Mg-Mn-Ni compound MgMn₂Ni₉ (space group P4/mmm) | r²SCAN | heat of formation -0.1 eV/atom
LiPd2Ag3 (space group Cmmm), (100) surface | r²SCAN | γ_surf 1.2 J/m2